According to PET-OMat-S+D3(BJ) (machine-learned potential), ordered Zr₀.₂₅Ti₀.₇₅NCl [Cmm2] (remark: without LO-TO splitting) has a highest Γ-point phonon frequency of 801 cm^-1.

At the PET-MAD-S 1.6 (machine-learned potential) level, Ge₂Si [I4̄m2] ((110) plane strained biaxially by -1%) (remark: without LO-TO splitting) shows a highest Γ-point phonon frequency of 403 cm^-1.